Calculated properties

| compound | symmetry | case | method | result |
|---|---|---|---|---|
| MoAlSi | P3_212 | (11-21) surface plane | PET-MAD | adsorption energy of intact H2O from a machine-learned potential, with geometries optimized by the same potential -1.01 eV |
| SmPtCd | P-62m | (10-11) surface plane | DFT-r2SCAN | surface energy 1.14 J/m2 |
| Cu2SiTeS2 | Imm2 | - | r2SCAN+rVV10 | Wulff-shape surface energy Σγ_hkl A_hkl/ΣA_hkl 0.552 J/m2 |
| Rb24La7NbSb16O48 | Cm | - | DFT-r2SCAN | mass per unit volume 4.75 g cm⁻³; decomposition energy (negative if stable) 25 meV atom⁻¹; E_coh per atom 4.48 eV per atom |
| ScBe5 | P6/mmm | (20-21) surface plane | DFT-r2SCAN | surface energy 2.47 J/m2 |
| Na2TiGeO5 | P4/nmm | - | DFT-HSE06 | computed band-gap energy 5.33 eV |
| MgB12 (magnesium dodecaboride) | Fm-3m | (331) surface plane | DFT-r2SCAN | surface energy 2.51 J/m2 |
| full-Heusler ScNi2Sn | - | (331) surface plane, no spin | DFT-r2SCAN | surface energy 1.53 J/m2 |
| CuNbO3F | P-1 | (1-10) surface plane | r2SCAN+U | surface energy 0.80 J/m2 |
| Ag3BO3 (silver orthoborate) | R-3c | - | DFT-r2SCAN | B_0 79 GPa |
| Heusler Fe2TiAl | - | (110) surface plane | DFT-r2SCAN | surface energy 2.16 J/m2 |
| Hf2Te | C2/m | - | DFT-PBEsol | mass per unit volume 11.58 g cm⁻³; decomposition energy (negative if stable) -6 meV atom⁻¹; electronic density of states at the Fermi level N(E_F) 0.74 per eV per atom |
| Cu2BeSnTe4 | I-42m | - | DFT-r2SCAN | formation energy from the elements -0.23 eV per atom |
| PuReB2 | Pnma | - | DFT-r2SCAN | computed band-gap energy 0.00 eV |
| Ca4Ga3Ge | Pmm2 | - | DFT-r2SCAN | formation energy from the elements -0.61 eV per atom |
| YInSe3 | Cmc2_1 | - | r2SCAN+rVV10 | formation energy from the elements -1.41 eV per atom |